Calculated properties

Within DFT-r2SCAN, cubic Ag<sub>2</sub>Cu<sub>2</sub>F<sub>7</sub> (Fd-3m, #227) is found to have a net moment of 0.27 μB/atom.
A neutral O vacancy in Zn3Sb4O6F6 (I-43m) (O-rich) was studied in DFT-r2SCAN, where its defect formation energy equals 3.56 eV.